| Formula | Space group | Case | Method | Remark | Result |
|---|---|---|---|---|---|
| zinc-blende GeSi | F-43m | interstitial H atom (H_i), ordered structure, -1 charge state, electron-phonon scattering neglected | HSE06 (partly with r2SCAN force constants) + T-matrix and Boltzmann transport | the same calculation in r2SCAN missed its lab check on dopants that give free carriers; from a small supercell, whose images affect the defect strongly; the real, disordered material conducts heat much less well | n_defect for a 10% reduction in κ_L at room temperature 1.5e+19 cm^-3; n_defect for a 50% reduction in κ_L at room temperature 2.2e+20 cm^-3 |
| Si(100)-(2×1), with one OH and one H on each dimer, and every OH on the same side of the row | - | C atom (in C5H2F6O2; bonded to H and 2 C) of reacted hexafluoroacetylacetone (enol) (inserted into a surface Si-Si bond), coverage 0.85 per nm² | r2SCAN ΔSCF on r2SCAN+rVV10 geometries | not checked against measurements; other products may be lower | chemical shift ΔE_b of the C 1s binding energy relative to the C site bonded to H and 2 C in gas-phase hfacH -2.44 eV; initial-state part of the C 1s shift (relative to C bonded to H and 2 C in gaseous Hhfac) -0.72 eV; final-state (screening) part of the C 1s shift (relative to C bonded to H and 2 C in gaseous Hhfac) -1.72 eV |
| the gas-phase dissociation GeCl3(OtBu) → GeCl3 + OtBu | - | - | PBE0-D3(BJ)//ωB97X-D3(BJ) | not checked against measurements | D_0 3.49 eV |
| Σ11 (441)/(-2-25)[1-10] asymmetric tilt grain boundary in CsCl-type NiAl | - | - | RPBE | not checked against measurements | grain boundary formation energy 0.882 J m-2 |